Computed values

wurtzite GaN [P63mc], vacancy of Ga, charge -1, spin 1, about Cs symmetry, nucleus: Ga with 4 N at 1.86 to 1.98 Å, 3.85 Å from the atom with the most spin, mean of 2 alike; r2SCAN on HSE06 geometries; ⁶⁹Ga quadrupole coupling constant -26.2 MHz; site spin magnetisation (Voronoi-cell integration) 0.000 electrons
β-gallia, native O interstitial, charge +1, spin 1/2, about C1 symmetry, nucleus: Ga with 6 O at 1.92 to 2.06 Å, 2.94 Å from the atom with the most spin; DD-PBE0 on HSE06 geometries; ⁶⁹Ga quadrupole coupling constant -11.7 MHz; site spin magnetisation (Voronoi-cell integration) -0.002 electrons
InGaZnO4 [P2/m], Mg on Zn's site next to interstitial F, Ga and Zn ordered in rows, charge 0, spin 1/2, about C1 symmetry, nucleus: Ga with 5 O at 1.88 to 2.12 Å, 3.55 Å from the atom with the most spin; r2SCAN on HSE06 geometries (remark: a lower, rearranged state exists; the sign means little, as η is near 1); ⁶⁹Ga quadrupole coupling constant -4.99 MHz